At the DFT (PBE) level, RuVSe (F-43m) shows a maximum on-site magnetic moment of 1.05 Bohr magnetons, a μ_0M_s of 0.23 T, a spin polarization ratio at the Fermi energy (absolute value) of 94 % and an energy of the lowest non-ferromagnetic order relative to the ferromagnetic state of 56 meV per magnetic atom.
At the r2SCAN meta-GGA level, K2MoS3 (P321) shows a V/N of 27.4 Å³/atom.
According to r2SCAN meta-GGA, orthorhombic MnRh (Pnma, orthorhombic) has a maximum on-site magnetic moment of 3.77 Bohr magnetons, a μ_0M_s of 0.00 T, a spin polarization ratio at the Fermi energy (absolute value) of 0.0 % and an energy of the lowest non-ferromagnetic order relative to the ferromagnetic state of -249 meV per magnetic atom. When MnRh (tetragonal CuAu (L1_0) type, P4/mmm) is measured, the ordered moment is 2.3 μB (for Mn, 77 K, neutron diffraction).
At the r2SCAN meta-GGA level, cubic Cr3GaC (Pm-3m, cubic) (spin-unpolarized) shows a V/N of 11.2 Å³/atom.
According to r2SCAN+U, MnCrI5 (I-4) has a D_calc of 4.91 g/cm3, an E_hull (compound itself excluded from the hull) of 151 meV/atom and a DOS at EF of 0.43 per eV per atom.
According to r2SCAN meta-GGA, rhombohedral Ca3Mg3Sb4 (R-3m, rhombohedral) has a formation energy from the elements of -0.95 eV/atom.
According to DFT (PBE), tetragonal ErFe2Si2 (I4/mmm, tetragonal) (remark: 4f moments left out) has a magnetization M of 0.00 μ_B/atom.
According to r2SCAN meta-GGA, trigonal CrFeBe4 (P-3m1, trigonal) has a magnetization M of 0.00 μ_B/atom.